| compound | symmetry | system | theory | remark | net moment [μB/atom] |
|---|---|---|---|---|---|
| tetragonal CoY3Zn2 | P4/mmm | - | PBEsol+SOC | - | 0.06 |
| trigonal Ba3CrO9Ta2 | P-3m1 | - | DFT-PBEsol | - | 0.13 |
| orthorhombic Co2CrMnZr2 | Cmcm | - | DFT-PBEsol | doubtful | 0.16 |
| Li6Mn5SbO12 | C2/m | - | PBE+U | - | 0.92 |
| orthorhombic Co4Ni5Pt | Amm2 | - | DFT-HSE06 | doubtful: the cells may be in different spin or electronic states, so their differences needn't come from the stated change | 1.23 |
| tetragonal CoNi2Zn | P4mm | - | BLYP | - | 0.53 |
| rhombohedral Hf2MoS6 | R-3 | at 2 GPa | r2SCAN+rVV10 | - | 0.22 |
| monoclinic FeO6RuSr2 | C2/m | - | DFT-HSE06 | - | 0.80 |
| monoclinic Hf2MnS3Se3 | Cm | - | HISS | - | 0.33 |
| Li2BaCrO4 | I-42m | spins parallel | PBEsol+U | - | 0.25 |
| tetragonal GeMn6N2Zn | P4/mmm | - | MS1 | doubtful: the cell isn't fully relaxed | 1.86 |
| Fe8Co3Pt2Ni3 | Amm2 | +1.6% biaxial strain in the (100) plane | DFT-PBEsol | - | 1.78 |
| cubic Br6CrCs2In | Fm-3m | - | DFT-PBEsol | not the ground state | 0.30 |
| Hf5TaVC3 | P3m1 | - | DFT-PBEsol | - | 0.10 |
| tetragonal AlCrLa2O6 | P4/mmm | keeping the Ac2CrAlO6 lattice | r2SCAN+rVV10 | - | 0.30 |
| tetragonal F4Gd3Te2 | I4/mmm | - | DFT-HSE06 | - | 2.41 |